DFT (PBEsol) predicts that intermetallic Sr$_2$Pt$_4$In$_3$ (Cmce, #64) (metal: Sr) has a reduction limit V$_{red}$ (vs. Sr) of 0.58 V, a first-step Sr uptake capacity of 31 mAh/g, an oxidation potential vs. Sr metal of 0.70 V and a Sr capacity of the first oxidation step of 19 mAh/g.